DFT results

[r2SCAN + SOC] Fr₂PaOCl₅ (No. 107): SOC-induced valence-band spin splitting = 62 meV, spin-orbit-induced spin splitting in the conduction band = 10 meV
[r2SCAN + SOC] Bi₂O(PO₄) (No. 15): SOC-induced valence-band spin splitting = 0.00 meV, spin-splitting parameter α of the valence band = 0.00 eV Å, spin-orbit-induced spin splitting in the conduction band = 0.00 meV, spin-splitting parameter α of the conduction band = 0.00 eV Å
[r2SCAN + SOC] AgGe2BO6 (C2/c): SOC-induced valence-band spin splitting = 0.00 meV, spin-splitting parameter α of the valence band = 0.00 eV Å, spin-orbit-induced spin splitting in the conduction band = 0.00 meV, spin-splitting parameter α of the conduction band = 0.00 eV Å
[r2SCAN + SOC] C9H11NOS (P-1): SOC-induced valence-band spin splitting = 0.00 meV, spin-splitting parameter α of the valence band = 0.00 eV Å, spin-orbit-induced spin splitting in the conduction band = 0.00 meV, spin-splitting parameter α of the conduction band = 0.00 eV Å